{"compound": "MoRu2Ni", "space_group": "P4/mmm", "method": "r²SCAN", "mean atomic volume [Å³ per atom]": 13}
{"compound": "TaWHf2C4", "space_group": "C2/m, no. 12", "method": "r²SCAN", "mean atomic volume [Å³ per atom]": 11}